Simulation summary

Task: estimate the derived from HSE06, and from the study of a defect (r²SCAN, against HSE06's band edges) result for B on Si's site in BaGeSi5N8 (Pmn21).
Answer: ΔE between dopant acceptor level E_A and nearest band edge 1.63 eV

Q: What does derived from HSE06 and from a hydrogen-like model (on r²SCAN+rVV10's band mass) give for a substitutional scandium impurity at the hafnium site in HfNBr (hafnium nitride bromide) (Pmmn, orthorhombic)?
A: The ΔE between dopant acceptor level E_A and nearest band edge is 0.06 eV.

Task: estimate the derived from HSE06, and from the study of a defect (r²SCAN, against HSE06's band edges, with one trapped carrier's self-interaction removed) result for Zr on Nb's site in DyNbO4 (I41/a) (remark: 4f levels left out).
Answer: ΔE between dopant acceptor level E_A and nearest band edge 0.97 eV

Task: estimate the derived from HSE06, and from the study of a defect (r²SCAN, against HSE06's band edges, with one trapped carrier's self-interaction removed) result for a substitutional antimony impurity at the tellurium site in NbCuCs2OTe3 (P21/c, monoclinic).
Answer: ΔE between dopant acceptor level E_A and nearest band edge 0.85 eV

Task: estimate the derived from HSE06, and from the study of a defect (r²SCAN+rVV10, against HSE06's band edges, with one trapped carrier's self-interaction removed) result for a substitutional antimony impurity at the tellurium site in TeSe3O (P1, triclinic).
Answer: ΔE between dopant acceptor level E_A and nearest band edge 0.11 eV

Q: What does derived from HSE06, and from the study of a defect (r²SCAN, against HSE06's band edges, with one trapped carrier's self-interaction removed) give for a substitutional zinc impurity at the gallium site in Ga2AgNaO4 (Pc, monoclinic)?
A: The ΔE between dopant acceptor level E_A and nearest band edge is 1.28 eV.

Task: estimate the derived from HSE06, and from the study of a defect (r²SCAN, against HSE06's band edges, with one trapped carrier's self-interaction removed) result for a substitutional sodium impurity at the strontium site in Sr2GeO4 (strontium orthogermanate) (I4/mmm, tetragonal).
Answer: ΔE between dopant acceptor level E_A and nearest band edge 0.84 eV

Task: estimate the derived from HSE06 and from a hydrogen-like model (on r²SCAN+rVV10's band mass) result for a substitutional beryllium impurity at the aluminum site in Al2SbP (I-42d, tetragonal).
Answer: ΔE between dopant acceptor level E_A and nearest band edge 0.06 eV

Task: estimate the derived from HSE06, and from the study of a defect (r²SCAN, against HSE06's band edges, with one trapped carrier's self-interaction removed) result for a substitutional antimony impurity at the tellurium site in Nb2Cu2TlRb3O2Te6 (P-1, triclinic).
Answer: ΔE between dopant acceptor level E_A and nearest band edge 0.95 eV

Q: What does derived from HSE06, and from the study of a defect (r²SCAN, against HSE06's band edges) give for Ca on Y's site in Y3NbO7 (C2221)?
A: The ΔE between dopant acceptor level E_A and nearest band edge is 0.97 eV.

Q: What does derived from HSE06, and from the study of a defect (r²SCAN, against HSE06's band edges, with one trapped carrier's self-interaction removed) give for a substitutional gallium impurity at the germanium site in GeS2 (germanium disulfide) (I-42d, tetragonal)?
A: The ΔE between dopant acceptor level E_A and nearest band edge is 1.88 eV.

Q: What does derived from HSE06, and from the study of a defect (r²SCAN, against HSE06's band edges, with one trapped carrier's self-interaction removed) give for a substitutional germanium impurity at the arsenic site in AlCsAs2S5 (P1, triclinic)?
A: The ΔE between dopant acceptor level E_A and nearest band edge is 1.28 eV.